DFT results

GGA-PBEsol gives Au6/Cu(100) (adsorbed without reacting with the surface) (remark: the same calculation in r2SCAN+rVV10 missed its lab check; a larger cell may hold a lower, longer shape) an energy of the heaped or upright form less the flat-lying form of 0.78 eV.
HSE06 on r2SCAN geometries predicts that a Zn atom (bonded to 4 O at 1.92 to 2.00 Å) in non-crystalline InGaZnO₄ (no defects, quench #8) (remark: such values missed their lab check; a learned potential made the glass) has a quadrupole coupling C_Q of ⁶⁷Zn of -16.1 MHz.